First-principles data

## low-density a-InGaZnO4 (ρ = 5.53 g/cm³), O atom (bonded to 2 Ga and 2 Zn; 2.51 Å from the defect) at interstitial H (charge -1; as H on metal; nearest metals Zn at 1.7 Å, Ga at 1.8 Å, Zn at 2.2 Å, Ga at 2.9 Å and Ga at 3.1 Å)
r²SCAN results
remark: not checked against measurements; a learned potential made the glass; usually not the lowest form at this charge; without the cell's charged background, about 0.2 eV higher per unit of positive charge; with the core hole its sign may differ
ΔEB(O 1s, initial state) with respect to the pristine-film O average: 0.51 eV
initial-state chemical shift of the O 1s XPS binding energy from the same atom's defect-free value: -0.30 eV